Compound & Space group & Functional & Compression modulus [GPa] \\
\hline
Ba$_4$SbSe$_2$Br & I4/mmm & optB88-vdW & 31 \\
LuTl2InCl6 & R3 & PBEsol & 17 \\
ordered Mg$_{0.25}$Cd$_{0.75}$Se$_{0.25}$S$_{0.25}$Te$_{0.5}$ & Pm & PET-MAD-S 1.6 (machine-learned potential) & 44 \\
Si$_2$SeS$_2$ & Cc & MACE-MPA-0 (machine-learned potential) & 12 \\
Al$_3$NPSb & P3m1 & PBEsol & 74 \\
Pd$_2$RhIn$_3$ & P$\bar{3}$m1 & PBEsol & 151 \\
LaCuAl$_6$ & P4/mmm & PET-MAD-S 1.6 (machine-learned potential) & 81 \\
Cd$_4$Zn$_3$S$_5$Te$_2$ & R3m & Stillinger-Weber (force field) & 78 \\
ordered SrPdMnSi$_{1.5}$Ge$_{0.5}$ & C2 & PET-OMat-S (machine-learned potential) & 85 \\
CaTiNiAs2 & I-4m2 & PET-OMat-S (machine-learned potential) & 67 \\
ordered CGe$_{0.5}$Si$_{3.5}$ & Imm2 & r2SCAN & 120 \\
Ta$_{10}$AgAu & C2/m & EAM (force field) & 173 \\
Sc2InTe2S2 & C2/m & PET-OMat-S (machine-learned potential) & 25 \\
Ti$_4$RuAlN$_2$ & P$\bar{6}$m2 & PET-MAD-S 1.6 (machine-learned potential) & 174 \\
CdBeZn$_2$S$_4$ & P3m1 & PBEsol & 75 \\
Sr$_2$ZnO$_3$ & Pnma & rigid-ion Morse (force field) & 85 \\